First-principles data

* IrSbP [P21/c], -3% biaxial strain in the (001) plane: r²SCAN (remark: doubtful) static permittivity 23.9